When InScB₂N₄ (space group I4̄2m) is calculated with PBEsol, the frequency of the lowest Γ-point optical mode (negative values denote imaginary frequencies) is 210.3 1/cm, the one-third of the trace of the high-frequency dielectric tensor is 7.933, the direction-averaged n(0) is 2.817 and the optical anisotropy Δn (ne − no) is 0.443.
When YScBi₂O₈ (space group P2) is calculated with r2SCAN, the frequency of the highest optical mode at Γ in the computed cell is 663.6 1/cm and the YBiO₄–ScBiO₄ mixing energy (P2/c endmembers as reference) is 25.10 meV per atom.
When Cu₂MgGeSe₄ (space group I4̄2m) (in the unit cell of Cu₂CdGeSe₄) is calculated with HSE06, the calculated lowest direct bandgap is 1.232 eV.
When Y₆InSnC₂ (space group Fm3̄m) is calculated with r2SCAN, the mean density of states in a window of roughly ±0.2 eV centred on EF is 0.295 states/eV per atom.